DFT results

| formula | space group | method | G_VRH [GPa] | Young's modulus (Voigt–Reuss–Hill average) [GPa] | Γ-point frequency of the computational cell's topmost phonon branch [cm-1] | E_mix (ref. MgSe and MgO, both P63mc) [meV atom⁻¹] | Hill-averaged Poisson ratio | v_L (polycrystal) [km s⁻¹] |
|---|---|---|---|---|---|---|---|---|
| Mg6Se5O | P31m, no. 157 | GGA-PBEsol | 16.46 | 44.92 | 471.2 | 49.34 | 0.364 | 4.796 |